First-principles data

| formula | space group | system | theory | remark | result |
|---|---|---|---|---|---|
| YVSe₂Te₂ | P6̄m2 | - | DFT (LDA) | - | density of states within about 0.4 eV of the Fermi energy 0.750 states/eV per atom; maximum local spin moment 1.543 Bohr magnetons |
| pyrochlore In₂Ge₂O₇ | - | 4 GPa | DFT (PBEsol) | without LO-TO splitting | highest-frequency Γ mode without LO–TO splitting 803 cm^-1 |
| GeY₂Sb₂Te₇ | P3m1 | -3% equibiaxial strain in (0001) | HSE06@PBE | - | theoretical energy gap 0.82 eV |
| TiRuIrAl | P4mm | +1.2% equibiaxial strain in (110) | DFT (PBEsol) | - | out-of-plane strain normal to (110) -0.855 % |
| Al₅Sb₄Bi | I4̄m2 | - | DFT (PBE) | - | electron effective mass 0.06 mₑ |
| Zr₃Mo₃Bi₂ | R32 | - | SevenNet-0 (machine-learned potential) | - | heat of formation 0.11 eV/atom |
| Mg₃NH₃ | Pm3̄m | - | PET-OMat-S (machine-learned potential) | - | heat of formation -0.46 eV/atom |
| TiTaSi₄ | P2₁/m | - | DFT (PBEsol) | - | theoretical energy gap 0.00 eV |
| Ga₂AlPAs₂ | I4̄m2 | - | DFT (PBEsol) | - | electron effective mass 0.08 mₑ |
| Ga₂NP | P3m1 | - | MACE-MPA-0 (machine-learned potential) | - | heat of formation -0.21 eV/atom |
| ordered AlP₀.₂₅As₀.₇₅ | R3m | - | DFT (PBE) | doubtful | c 39.32 Å |
| AlBP2 | C2/m | - | DFT (PBEsol) | - | cell volume per atom 14.5 Å³ per atom |